{"formula": "fluorinated α-Al2O3(0001), with 15.3 bridging F per nm², after adsorbing 2.9 HF per nm²", "case": "1.37 nm² cell", "xc": "r2SCAN+rVV10", "remark": "a rebuilt layer, which a real surface needn't reach", "average Bader charge of added F bonded to 3 Al, at least one of which lies more than 0.6 Å above it [e]": -0.93, "average bond distance r(F–Al) for added F located more than 0.6 Å below the topmost of its 3 bonded Al [Å]": 1.949}
{"formula": "initially bare rutile TiO2(110), after adsorbing 1.7 HBr per nm²", "case": "1.15 nm² cell", "xc": "r2SCAN+rVV10", "remark": "sensitive to the slab's thickness", "avg. Bader partial charge, added H on 1 O [e]": 0.62, "mean H-O bond distance for added H coordinated to 1 O [Å]": 0.972}